With r2SCAN+rVV10, we obtain for an F atom (in F3Si; bonded to Si, and to Hf of the surface) of reacted SiF4 (split into F3Si (on Hf and O) and F (on Hf)) on fluorinated m-HfO2(001) with 7.6 bridging F/nm² (coverage 0.95 per nm²) (remark: one of several forms of this termination; the surface is metastable, as it has a lower form; other products may be lower) a bond distance R(F–Si) of 1.62 angstrom, a r(F_ads–Hf_surf) of 2.38 angstrom and a height above the topmost non-hydrogen atom of the adsorbate-free surface of 1.0 angstrom.